trigonal Ni$_2$Sn$_3$ (space group #164)
functional: SG4
remark: doubtful: it relaxed to a cell whose proportions differ from the given one's by over 8%
volume: 18 Å³ per atom

tetragonal InCrFBr$_2$ (space group #123)
functional: BEEF-vdW
density of states within about 0.4 eV of the Fermi level: 0.172 states/eV per atom
spin polarisation near the Fermi level: 99.69 %
largest spin moment on one atom: 3.700 μB

BaCaPt4Bi2Sb2 (space group Pm), 1 + 1 superlattice
functional: PET-MAD-S 1.6 (machine-learned potential)
volume: 25 Å³ per atom

trigonal TiVMo$_2$Se$_4$Te$_4$ (space group #156), (2,2) superlattice
functional: r2SCAN+rVV10
energy of formation: -0.6 eV per atom

monoclinic bismuth niobate (space group #13)
functional: DFT-r2SCAN
hole mass (harmonic mean over directions): 0.891 m_e

hexagonal TlCuO$_2$ (space group #194)
functional: mTASK
density of states within about 0.4 eV of the Fermi level: 0.769 states/eV per atom

hexagonal SnAu (space group #191), (4,4) superlattice
functional: DFT-PBEsol
density of states within about 0.4 eV of the Fermi level: 0.385 states/eV per atom

MnFeCo2Si2 (space group P21/c), 2 + 2 superlattice
functional: DFT-PBEsol
volume: 11 Å³ per atom

tetragonal Mn$_2$Co$_4$SiGe (space group #123), (1,1) superlattice
functional: DFT-r2SCAN
net moment: 1.3 μB per atom

tetragonal SrMg$_2$As$_2$ (space group #139)
functional: B1WC
computed band gap: 1.2 eV

hexagonal YSiGe (space group #191), (4,4) superlattice
functional: DFT-PBEsol
density of states within about 0.4 eV of the Fermi level: 0.501 states/eV per atom

orthorhombic Cr$_5$Sn (space group #65)
functional: MGGAC
computed band gap: 0.0 eV

Hf3Sn (space group Pm-3n)
functional: DFT-r2SCAN
energy of formation: -0.2 eV per atom

orthorhombic YZn$_2$AlGa (space group #28), (2,2) superlattice
functional: DFT-PBEsol
energy of formation: -0.4 eV per atom

hexagonal titanium diboride
functional: DFT-r2SCAN
lattice constant a: 3.028 Å
lattice constant c: 3.227 Å
density: 4.504 g/cm³
mean distance to the nearest neighbour: 1.958 Å
mean distance from Ti to its 12 nearest neighbours: 2.379 Å
lab value: a = 3.028, c = 3.228 Å, density = 4.5 g/cm³ (hexagonal, hP3)

MgHfNbC (space group P2/m), 1 + 1 superlattice
functional: DFT-r2SCAN
energy of formation: -0.4 eV per atom